Computed values

compound & space group & method & result \\
\hline
Ba$_5$P$_2$O & Pnma & r2SCAN+rVV10 & energy above the hull (EAH) 53 meV per atom \\
In$_4$Sn & C2/m & r2SCAN meta-GGA & energy above the hull (EAH) 62 meV per atom \\
Fr$_2$CoCl$_6$ & Fm-3m & r2SCAN+U+rVV10 & energy above the hull (EAH) 71 meV per atom; volumetric mass density 4.44 g cm⁻³; ΔH$_f$ (incl. SOC) -1.350 eV/atom \\
Ba2MgAu & R3m & r2SCAN+rVV10 & energy above the hull (EAH) 47 meV per atom; cohesion energy 2.91 eV/atom; DOS at E$_F$ 0.84 per eV per atom; band-structure Sommerfeld coefficient γ$_{band}$ 7.88 mJ/(mol K²); volumetric mass density 4.98 g cm⁻³; ΔH$_f$ (incl. SOC) -0.395 eV/atom \\
Nb3SeI3Br4 & P3m1 & r2SCAN+rVV10 & energy above the hull (EAH) 14 meV per atom \\
TaNb3Mn8 & P1 & r2SCAN meta-GGA & energy above the hull (EAH) 28 meV per atom \\
MgIn$_4$Sn & C2/c & r2SCAN meta-GGA & energy above the hull (EAH) 69 meV per atom \\
Ca6Al2O & C2/m & r2SCAN meta-GGA & energy above the hull (EAH) 51 meV per atom; cohesion energy 3.32 eV/atom; DOS at E$_F$ 0.12 per eV per atom; band-structure Sommerfeld coefficient γ$_{band}$ 2.52 mJ/(mol K²) \\
Cr$_5$Rh$_6$Ga & Immm & r2SCAN meta-GGA & energy above the hull (EAH) 21 meV per atom \\
Tl3CuTe2Se6 & C2/m & r2SCAN+rVV10 & energy above the hull (EAH) 61 meV per atom \\
Fr$_3$BiF$_7$ & Cm & r2SCAN meta-GGA & energy above the hull (EAH) 38 meV per atom; volumetric mass density 6.26 g cm⁻³; ΔH$_f$ (incl. SOC) -2.582 eV/atom \\
double perovskite La$_2$CoFeO$_6$ & P2$_1$/c & r2SCAN+U & energy above the hull (EAH) 0.0 meV per atom; volumetric mass density 6.98 g cm⁻³ \\